First-principles data

According to DFT-r2SCAN, Y8PtAu2 (C2/m) has a nearest neighbours (Y–Au) of 2.85 Å and a nearest neighbours (Y–Pt) of 2.94 Å.